Simulation summary

* InSbS [Cm]: r2SCAN+rVV10 and r2SCAN (remark: signs depend on the cell's orientation) piezoelectric coefficient d11 -2.6 pC/N, piezoelectric coefficient d12 1.8 pC/N, piezoelectric coefficient d13 1.3 pC/N, piezoelectric coefficient d15 -9.1 pC/N, piezoelectric coefficient d24 -24.8 pC/N, piezoelectric coefficient d26 1.6 pC/N
* Ag₂CdSiS₄ [Pmn2₁]: r²SCAN (remark: signs depend on the cell's orientation) piezoelectric coefficient d15 -12.0 pC/N, piezoelectric coefficient d24 -17.4 pC/N, piezoelectric coefficient d31 -2.4 pC/N, piezoelectric coefficient d32 -7.6 pC/N, piezoelectric coefficient d33 9.4 pC/N